{"compound": "ordered Si₀.₅Sn₀.₅", "space_group": "P6₃mc", "system": "pressurized to 8 GPa", "method": "HSE06@PBE", "calculated Eg (direct) [eV]": 1.260}
{"compound": "NaSbTe₂", "space_group": "R3̄m", "system": "+1.2% uniaxial deformation along [0001]", "method": "GGA-PBEsol", "remark": "without LO-TO splitting", "top zone-centre optical mode [1/cm]": 165}
{"compound": "WTaSe₂Te₂", "space_group": "P6̄m2", "method": "rev-vdW-DF2", "formation energy per atom [eV atom⁻¹]": -0.43}
{"compound": "AlGa3O6", "space_group": "R3", "system": "+3% biaxial strain in the (0001) plane", "method": "GGA-PBE", "a [Å]": 5.151, "lattice constant c [Å]": 13.26, "density [g/cc]": 5.431, "avg. NN distance rNN [Å]": 1.962, "shortest O nearest-neighbour distance [Å]": 1.933, "longest center-to-vertex distance in the O coordination polyhedron [Å]": 2.154}
{"compound": "half-Heusler ZrCoBi", "method": "GGA-PBE", "mean atomic volume [Å^3/atom]": 20.0}
{"compound": "PbSi₄CGe₄", "space_group": "R3m", "system": "pressurized to 3 GPa", "method": "vdW-DF2", "N(E) within ~0.2 eV of EF [states/eV per atom]": 0.250}
{"compound": "InP (indium phosphide)", "method": "LDA", "average electron effective mass [m0]": 0.05, "experiment": "electron mass = 0.075 m_e (zincblende, 298 K)"}
{"compound": "AuPb4", "space_group": "Ccce", "method": "GGA-PBEsol", "longest center-to-vertex distance in the Pb coordination polyhedron [Å]": 2.999}
{"compound": "LiNbO3-type zinc metagermanate", "system": "under biaxial strain of +1% in the (101̄0) plane", "method": "GGA-PBE", "directional harmonic mean hole mass ⟨1/mh*⟩⁻¹ [m0]": 2.445, "E(ε) − E(0) [meV per atom]": 1.929, "average in-plane stress (tensile positive) [GPa]": 3.312}
{"compound": "Mg₂ZnO₃", "space_group": "P3̄m1", "system": "under biaxial strain of -2.4% in the (0001) plane", "method": "LDA", "calculated Eg (direct) [eV]": 3.129}
{"compound": "double perovskite cesium sodium lanthanum chloride", "method": "GGA-PBEsol", "mean atomic volume [Å^3/atom]": 32.4}
{"compound": "ZrGeTe", "space_group": "P4/nmm", "system": "+1.2% uniaxial deformation along [001]", "method": "r2SCAN+rVV10", "min. optical phonon freq. at Γ (imag. as negative) [1/cm]": 89.86}